Computed values

Q: What does RPBE give for the (001) surface plane of tetragonal PdHf2Te2 (space group I4/mmm) (slab: large)?
A: The RPBE-calculated hydrogen adsorption energy ΔE_H* is -0.03 eV, the *OOH adsorption energy ΔE from RPBE is 4.21 eV and the DFT-RPBE adsorption energy of atomic hydrogen minus that of OOH is -4.25 eV.

Q: What does RPBE give for the (10-10) surface of RhPtBi2 (space group P-3m1) (slab: large)?
A: The RPBE-calculated hydrogen adsorption energy ΔE_H* is -0.29 eV, the RPBE-calculated sulfur adsorption energy ΔE_S* is -0.37 eV and the hydrogen adsorption energy minus sulfur adsorption energy calculated with the RPBE functional is 0.08 eV.